[optB88-vdW//rev-vdW-DF2] reaction MoH2Cp2* + O* → MoH2(cyclo[CCHCHCHCH])(Cp)* + OH* on Mo(321) (remark: the same calculation in rev-vdW-DF2 missed its lab check; a much lower path may exist): activation barrier with respect to the separately adsorbed reactants = 2.06 eV
[optB88-vdW//rev-vdW-DF2] the reaction acac* + HCOOH* → Hacac* + HCOO* on Ru(0001), Hacac: acetylacetone (enol), acac: acetylacetonate (remark: the same calculation in rev-vdW-DF2 missed its lab check): activation barrier with respect to the separately adsorbed reactants = 0.10 eV